DFT results

1. *SiI2CH3 → *SiICH3 + *I on Mo3Si(110) (Si-terminated): r2SCAN+rVV10//rev-vdW-DF2 (remark: the same calculation in rev-vdW-DF2 missed its lab check) activation energy from the adsorbed reactant 0.20 eV
2. *AlH(CH3)2Cl → *AlH(CH3)2 + *Cl on RuAl(100) (Al-terminated): rev-vdW-DF2 (remark: this method missed its lab check) activation energy from the adsorbed reactant 0.10 eV
3. elementary step C2H5* + * → C2H4* + H* on Ir(211): r2SCAN+rVV10//rev-vdW-DF2 (remark: the same calculation in rev-vdW-DF2 missed its lab check) activation energy from the adsorbed reactant 0.33 eV
4. decomposition of adsorbed CH2CHCHC to adsorbed CHCHCHC and adsorbed H on the silicon-terminated (10-11) face of hexagonal MoSi2: RPBE//rev-vdW-DF2 (remark: the barrier may be too low, as DFT didn't follow the whole path) activation energy from the adsorbed reactant 0.93 eV
5. the reaction CH2CCCHCHCHCO* → CH2CCCHCHCH* + CO* on Rh(211): optB88-vdW//rev-vdW-DF2 (remark: the same calculation in rev-vdW-DF2 missed its lab check) activation energy from the adsorbed reactant 0.53 eV
6. reaction Ti(N(CH3)2)Cl2* → Ti(N(CH3)2)Cl* + Cl* on Al-terminated γ-TiAl(110): rev-vdW-DF2 (remark: this method missed its lab check) activation energy from the adsorbed reactant 0.50 eV
7. the reaction CH4* → CH3* + H* on Ru(0001) precovered with 13.8 CH per nm², 1.02 nm² cell: optB88-vdW//rev-vdW-DF2 (remark: the same calculation in rev-vdW-DF2 missed its lab check on clean surfaces' barriers) activation energy from the adsorbed reactant 2.00 eV, reverse activation barrier from the separately adsorbed products 0.22 eV, saddle-point energy with respect to the gaseous reactant 1.81 eV, ΔETS relative to the clean surface (gas-phase reference for both) 1.22 eV
8. *CH3CHCH2 → *CH2CHCH2 + *H on CoSi2(111) (Si-terminated): rev-vdW-DF2 (remark: this method missed its lab check) activation energy from the adsorbed reactant 0.67 eV, saddle-point energy with respect to the gaseous reactant 0.02 eV
9. Mo(cyclo-CCHCHCHCH)* → Mo* + cyclo-CCHCHCHCH* on Mo(110): rev-vdW-DF2 (remark: this method missed its lab check; the saddle has no imaginary mode on a rigid slab) activation energy from the adsorbed reactant 0.16 eV
10. ring-to-chain isomerization of adsorbed C6 on Si-terminated NbSi2(10-12), chain-C6: a chain of bare carbon atoms, ring-C6: a ring of bare carbon atoms: rev-vdW-DF2 (remark: this method missed its lab check; the surface itself rearranges) activation energy from the adsorbed reactant 0.48 eV
11. *TiBr2 → *TiBr + *Br on Al3Ti(110) (Al-terminated): RPBE//rev-vdW-DF2 (remark: the program warned about an electronic state) activation energy from the adsorbed reactant 0.55 eV
12. dissociation of adsorbed SiH2F2 into adsorbed SiH2F and F on Si/Ti-terminated C54 TiSi2(131) (a < b < c setting): RPBE//rev-vdW-DF2 activation energy from the adsorbed reactant 0.21 eV, saddle-point energy with respect to the gaseous reactant -0.35 eV
13. the reaction Ti(NH3)Cl3* → Ti(NH3)Cl2* + Cl* on N/Ti-terminated TiN(100): rev-vdW-DF2 (remark: this method missed its lab check) activation energy from the adsorbed reactant 0.99 eV
14. breakdown of SiI2CH2CHCH2 already adsorbed on Co/Si-terminated CoSi(100) into CH2CHCH2* and SiI2*: rev-vdW-DF2 (remark: this method missed its lab check; a pose with a barely broken bond is lower; close to its periodic image, so may depend on the cell's size) activation energy from the adsorbed reactant 0.72 eV
15. fragmentation of surface-bound [Al(N(CH3)2)2(acac)] into Al(N(CH3)2)2 and acac adsorbates on the aluminum/cobalt-terminated (110) facet of CoAl, acac: acetylacetonate: rev-vdW-DF2 (remark: this method missed its lab check) activation energy from the adsorbed reactant 0.76 eV, saddle-point energy with respect to the gaseous reactant -1.83 eV
16. reaction Co(CH3N(CH3)CH2CHN(CH3)CH3)Cl* → Co(CH3N(CH3)CH2CHN(CH3)CH3)* + Cl* on Co(0001): rev-vdW-DF2 (remark: this method missed its lab check) activation energy from the adsorbed reactant 0.10 eV